First-principles data

Pb2Ge7Si in Imm2
functional: PET-OMAD-S (machine-learned potential)
cell volume per atom: 25.7 Å^3/atom

SrMgS2O8 in R-3
functional: HISS
remark: without LO-TO splitting
highest optical phonon frequency at Γ: 1248 cm^-1

ordered BeZnS0.5Te1.5 in Pmm2
functional: GLLB-SC
remark: doubtful
electron effective mass m*: 0.27 m0

HfZrTiSSe5 in P1
functional: BEEF-vdW
formation energy: -1.29 eV per atom